When an H atom (neighbours Ga at 1.66 Å (which has 3 O), In at 1.98 Å (3 O); nearest O at 2.77 and 2.80 Å) at an O vacancy holding one H (charge 0; as H on metal; the missing O was bonded to 2 In and 1 Ga; nearest metals Ga at 1.8 Å, In at 2.0 Å, In at 3.0 Å, Zn at 3.1 Å and In at 3.8 Å) in amorphous InGaZnO4 of low density (4.75 g/cm³) is calculated with HSE06 on r2SCAN geometries (remark: not checked against measurements; a learned potential made the glass; this form is never the stable one in HSE06), the isotropic hyperfine constant A<sub>iso</sub> of ¹H is 3.5 MHz, the ¹H A-tensor principal value (smallest by absolute value) is 1.7 MHz, the A<sub>mid</sub>(¹H) (hyperfine principal value of intermediate magnitude) is 1.7 MHz and the principal ¹H hyperfine coupling constant of greatest magnitude is 7.0 MHz.